DFT results

We ran PBEsol on Ca2Ni2Ge [C2/c, no. 15] (remark: without LO-TO splitting) and found that its top zone-centre optical mode is 248 1/cm.